At the PBEsol on HSE06 geometries level, Cu on Si's site in diamond cubic Si (Fd-3m) (charge +1, spin 1, about C3v symmetry, nucleus: Si with 3 Si at 2.35 to 2.36 Å and 1 Cu at 2.42 Å, 2.42 Å from the atom with the most spin) (remark: the ground state is unsure) shows a net spin within the atom's Voronoi cell of 0.046 electrons.